Computed values

Formula  System  Functional  Quadrupole coupling constant of ⁶⁷Zn [MHz]  N↑ − N↓ in the atom's Voronoi cell [electrons]
wurtzite ZnO  Ag on the Zn site neighboring Si on the Zn site, charge +2, spin 1/2, about C1 symmetry, nucleus: Zn with 4 O at 1.94 to 2.13 Å, 3.39 Å from the atom with the most spin  DD-PBE0 on HSE06 geometries  21.6  0.004